Simulation summary

According to GGA-PBEsol, the (100) surface of Cs₂MoOBr₅ (space group I4mm, tetragonal) (7.5 Å thick film) has an E_surf of 0.08 J/m². According to GGA-PBEsol, the (101) surface of Sc₅Ru₄Rh (space group P4/mmm, tetragonal) (9.3 Å thick film) has an E_surf of 2.43 J/m². At the r²SCAN level, Bi substituting for Sb (site 3 of 3) in Mo2Sb3 (space group C2/m) (1 in 18) shows an a-axis lattice constant of 14.59 Å, a unit-cell parameter b of 3.418 Å, a c of 10.50 Å, a mean distance between the dopant and its 5 nearest neighbours of 2.866 Å and a relative change in volume per atom of 0.677 %. According to HSE06, AgCu₄Al₂ (space group I4/mmm, tetragonal) has a theoretical energy band gap of 0.00 eV. According to GGA-PBEsol, the (0001) surface of Cu3Sn (space group P63/mmc) (4.2 Å film) has a N(E) within ~0.2 eV of EF of 0.519 states/eV per atom. At the r²SCAN level, an In dopant on a Pb site (site 3 of 4) in MgPb₇Se₈ (space group P1̄, triclinic) (1 of 14 replaced) shows a substitution energy E_sub of 0.57 eV. According to r²SCAN, the (112̄0) surface of V₄AuAsN₂ (space group P6̄m2, hexagonal) (7.5 Å thick film) has a N(E) within ~0.2 eV of EF of 0.695 states/eV per atom. According to HISS, Si₄CSnGe₂ (space group Cm, monoclinic) has an average volume per atom of 19.2 Å³/atom. According to DD-r²SCANH, a neutral Ba vacancy in BaGa₂O₄ (space group Ama2, orthorhombic) (42-atom supercell) has a theoretical HOMO-LUMO energy gap ΔEHL of 4.128 eV, a net spin magnetisation per cell of 2 Bohr magnetons and a largest atomic spin magnetic moment of 0.758 Bohr magnetons. At the HSE06 level, ordered Ga₀.₂₅Al₀.₇₅As₀.₂₅P₀.₂₅Sb₀.₅ (space group Cm, monoclinic) shows a theoretical energy band gap of 1.08 eV. At the GGA-PBEsol level, HfGeO₄ (space group P4/nbm, tetragonal) (remark: doubtful: two programs disagree under PBEsol) shows a directional harmonic mean hole mass ⟨1/mh*⟩⁻¹ of 2.917 m_e. According to r²SCAN, N substituting for O in Ca6In2O (space group Fm-3m) (1 in 4) has a substitution energy E_sub of 3.31 eV. At the HSE06 level, the (101) surface of Cu₂ZnI₄ (space group I4̄2m, tetragonal) (10.6 Å thick film) shows an E_surf of 0.07 J/m². At the HSEsol level, the (100) surface of Pd3Ag4 (space group Immm) (7.0 Å film) shows a theoretical energy band gap of 0.00 eV. According to SevenNet-0 (machine-learned potential), ordered Zr₀.₅Ti₀.₅Fe₂Zn₂₀ (space group F4̄3m, cubic) has a bulk modulus of 97 GPa. At the r²SCAN level, a Ge dopant on a Cu site in chalcopyrite CuInS₂ (1 of 8 replaced) shows an a-axis lattice constant of 5.580 Å, a c of 11.32 Å, a mean distance between the dopant and its 4 nearest neighbours of 2.615 Å and a relative change in volume per atom of 3.885 %.